Task: estimate the hybrid DFT (HSE06) result for the lithium-magnesium pair (Li_Al–Mg_Al) in wurtzite AlN in No. 186 (charge 0, spin 3/2, about Cs symmetry, nucleus: Li with 4 N at 1.97 to 2.12 Å, part of the defect, 1.97 Å from the atom with the most spin).
Answer: principal ⁷Li hyperfine value (smallest in size) -1.80 MHz, principal ⁷Li hyperfine value (middle in size) 2.35 MHz and principal ⁷Li hyperfine value (largest in size) 3.09 MHz

Q: What does hybrid DFT (HSE06) give for the silver-lithium pair (Ag_Zn–Liᵢ) in B4 ZnO (charge +1, spin 1/2, about Cs symmetry, nucleus: Li with 3 O at 1.83 to 1.95 Å, 5 Zn at 2.42 to 2.59 Å and 1 Ag at 2.60 Å, part of the defect, 2.6 Å from the atom with the most spin)?
A: The principal ⁷Li hyperfine value (smallest in size) is -0.47 MHz, the principal ⁷Li hyperfine value (middle in size) is -1.65 MHz and the principal ⁷Li hyperfine value (largest in size) is -3.17 MHz.